First-principles data

Q: What does DFT (LDA) give for YSc3S4 in Pm-3m (remark: doubtful: it includes the strain energy of another functional's geometry)?
A: The enthalpy of mixing ΔH_mix from the Fm-3m end members ScS and YS is 38.03 meV atom⁻¹.